First-principles data

When Ga substituting for Ge (next to 4 Cu and 4 V) in ZrVCu2Ge4 (P4mm) (1 in 16) is calculated with HSE06, the ΔE_sub is -0.09 eV.
We ran PBEsol on a Si dopant on a Sb site in lanthanum yttrium antimonide (La2YSb2) (P4/mbm, No. 127) (1/16 substitution) and found that its ΔE_sub is 0.91 eV.
We ran r2SCAN on a Ge dopant on an Al site (site 2 of 3) in Ba7Al10 intermetallic (R-3m, No. 166) (1/20 substitution) and found that its ΔE_sub is -0.65 eV.
When Pb substituting for Si in Y2Pt4Ga3Si (P-4m2) (1 in 4) is calculated with rMS-RPBEl (remark: doubtful: it includes the strain energy of another functional's geometry), the ΔE_sub is 1.81 eV.
When a Sb dopant on a Ge site in ordered Sn0.8Ge0.2Se (I4, No. 79) (1/4 substitution) is calculated with r2SCAN (remark: doubtful), the ΔE_sub is 0.61 eV.
When an As dopant on a Se site (site 1 of 3) in ordered Cd0.75Hg0.25Se (Pmn21, No. 31) (1/16 substitution) is calculated with SevenNet-l3i5+D3(BJ) (machine-learned potential), the ΔE_sub is 1.37 eV.
When a Mo dopant on a Cr site in CrCo7 intermetallic (Fm-3m, No. 225) (1/4 substitution) is calculated with r2SCAN, the ΔE_sub is 0.08 eV.
When Sc substituting for Ta in M-YTaO4 (C2/c) (1 in 4) is calculated with PBEsol, the ΔE_sub is 3.92 eV.
When a Ta dopant on a Mo site in Mo3Ni intermetallic (Pm-3n, No. 223) (1/24 substitution) is calculated with HSE06 (remark: doubtful: it includes the strain energy of another functional's geometry), the ΔE_sub is -0.26 eV.
When a Sn dopant on a Ge site (site 1 of 2) in Ba4Ge2O (P21/m, No. 11) (1/8 substitution) is calculated with r2SCAN+SOC (remark: doubtful: it includes the strain energy of another functional's geometry), the ΔE_sub is -0.32 eV.
We ran BEEF-vdW on a Ta dopant on a Ti site in ScTiNi4Al2 intermetallic (P4/mmm, No. 123) (1/4 substitution) and found that its ΔE_sub is 0.57 eV.
When a C dopant on a N site (site 4 of 6) in AlB2N3 (Pm, No. 6) (1/36 substitution) is calculated with PBEsol (remark: doubtful: the cell isn't fully relaxed), the ΔE_sub is 3.78 eV.
When a Se dopant on a Zn site in Zn2SiO4-II (1/12 substitution) is calculated with HSE06, the ΔE_sub is 5.39 eV.
We ran HSE06 on a Re dopant on an Al site in L12 Al3Ti (Pm-3m, No. 221) (1/24 substitution) and found that its ΔE_sub is -0.70 eV.
When a Pt dopant on an Ir site in iridium indium selenide (Ir4InSe8) (I-4m2, No. 119) (1/8 substitution) is calculated with optB88-vdW (remark: doubtful: it includes the strain energy of another functional's geometry), the ΔE_sub is -0.49 eV.
When a C dopant on a N site (site 2 of 2) in Ga7N2P2As3 (P1, No. 1) (1/4 substitution) is calculated with r2SCAN (remark: doubtful), the ΔE_sub is 1.73 eV.